Computed values

At the GGA-PBEsol level, In3GaN4 [#215] (+1.5% (001) biaxial strain) shows a density of 6.720 g/cm³, a mean distance to the nearest neighbour of 2.049 Å, a shortest distance from N to its first shell of neighbours of 1.982 Å, a longest distance from N to its first shell of neighbours of 2.163 Å and a strain normal to the (001) plane of -1.991 %.
According to GGA-PBE, Zn2PbP2 [#115] has a density of 6.601 g/cm³, a mean distance to the nearest neighbour of 2.622 Å, a lattice constant a of 3.585 Å, a lattice constant c of 7.828 Å and a mean distance from the Zn site to its 5 nearest neighbours of 2.558 Å.
At the GGA-PBE level, TiTaGeSi3 [#5] shows a density of 7.177 g/cm³, a mean distance to the nearest neighbour of 2.574 Å, a lattice constant a of 4.866 Å, a lattice constant b of 8.427 Å, a lattice constant c of 4.985 Å and a β of the conventional cell of 119.2 °.
At the GGA-PBE level, Fe2Ni [#164] shows a density of 8.172 g/cm³, a mean distance to the nearest neighbour of 2.521 Å, a lattice constant a of 2.525 Å, a lattice constant c of 6.270 Å and a shortest distance from Ni to another atom of 2.521 Å.
According to PBE+D3(BJ), Sc2Bi2S3 [#166] has a density of 5.905 g/cm³, a mean distance to the nearest neighbour of 2.643 Å, a lattice constant a of 3.579 Å, a lattice constant c of 45.94 Å and a mean distance from the S site to its first shell of neighbours of 2.674 Å.
At the GGA-PBEsol level, TaNbC2 [Imm2] shows a density of 10.93 g/cm³, a mean distance to the nearest neighbour of 2.254 Å, a lattice constant a of 3.023 Å, a lattice constant b of 5.715 Å, a lattice constant c of 5.239 Å and a mean distance from the Nb site to its 6 nearest neighbours of 2.256 Å.
According to PBE+D3(BJ), Ga4N2PAs [#44] has a density of 4.286 g/cm³, a mean distance to the nearest neighbour of 2.114 Å, a lattice constant a of 3.674 Å, a lattice constant b of 13.60 Å, a lattice constant c of 6.404 Å and a mean distance from the Ga site to its 3 nearest neighbours of 2.128 Å.
According to GGA-PBEsol, Pb5In3 [#156] has a density of 10.17 g/cm³, a mean distance to the nearest neighbour of 3.339 Å, a lattice constant a of 3.459 Å, a lattice constant c of 21.75 Å and a mean distance from the Pb site to its 12 nearest neighbours of 3.439 Å.